HSE06 gives TaNi3 (P6_3/mmc) a density of states within about 0.2 eV of the Fermi level of 0.356 states/eV per atom. AM05 gives the (1 0 0) surface of Ga4NPAs2 (I-42m) (t_film = 8.0 Å) (remark: doubtful: it includes the strain energy of another functional's geometry) a surface energy of 1.18 J/m2. PET-MAD-S 1.6 (machine-learned potential) gives the (1 1 0) surface of Ra2TlTaO6 (Fm-3m) (t_film = 12.0 Å) a surface energy of 1.00 J/m2. r2SCAN gives the (11-20) surface of ordered Mg0.25Zn0.75Se0.75Te0.25 (P3m1) (t_film = 6.2 Å) a surface energy of 0.37 J/m2. HSE06 predicts that the (10-10) surface of CoPdSb2 (P-3m1) (t_film = 10.3 Å) (remark: doubtful: it includes the strain energy of another functional's geometry) has a surface energy of 0.90 J/m2. r2SCAN+D3(BJ)-ATM predicts that an O substitutional on P in La8As3P3N (R-3m) (substitution level 1/6) has a density of states within about 0.4 eV of the Fermi level of 0.543 states/eV per atom. HSE06 predicts that a neutral interstitial Li atom in HgGeF6 (R-3) (pure-element reservoirs, 32-atom supercell) (remark: doubtful: it includes the strain energy of another functional's geometry) has a formation energy of -2.35 eV. v2-sregTM predicts that VNbO4 (P2/c) has a largest spin moment on one atom of 1.750 μB. LDA gives NaAgF2 (C2/m) an electron effective mass of 0.91 m_e. sX-LDA predicts that a sheet of SnZnSeTe (P63mc) (2 layers) (remark: doubtful) has an electron affinity of 5.69 eV. HSE06 gives BaBAsO5 (P3121) a lattice constant a of 7.330 Å and a lattice constant c of 7.117 Å. HSE06+D3(BJ) predicts that a Cr substitutional on Te (site 3 of 3) in alpha-As2Te3 (substitution level 1/18) (remark: doubtful: the k-mesh, or the interpolation on it, may be too coarse) has a net spin moment of the cell of 4 μB. HSE06 gives Mg2Ni3In (P6_3/mmc) (remark: doubtful: it includes the strain energy of another functional's geometry) a formation energy of -0.15 eV/atom. MVS gives a Fe substitutional on Mn in YCuMnTe3 (Cmcm) (substitution level 1/6) a density of states within about 0.4 eV of the Fermi level of 0.105 states/eV per atom, a spin polarisation near the Fermi level of -40.77 %, a net spin moment of the cell of 29 μB and a largest spin moment on one atom of 4.364 μB. r2SCAN predicts that an Al substitutional on Si (site 2 of 3) in SiO2 (C2/m) (substitution level 1/12) has a substitution energy of 2.79 eV. PBEsol predicts that Cu substituting for Rh (site 1 of 4) in Mg2Rh9Zn (P4/mmm) (1 in 36) has a density of states within about 0.4 eV of the Fermi level of 1.102 states/eV per atom.